Computed values

We ran r2SCAN+rVV10 on a free-standing (111) film of 3 cation layers cut from polar orthorhombic (Pca21) HfO2 (polar axis c, with 1 × (OH⁻ added on the positive face and H⁺ added on the negative face) per 45 Å² cell) (remark: the same calculation in HSE06 missed its lab check; sensitive to the arrangement of H; the k-mesh can miss a band edge) and found that its bulk-referenced IP on the positive side of the polarization is 7.03 eV and its ionization energy from the bulk VBM at the negative polar surface is 6.65 eV.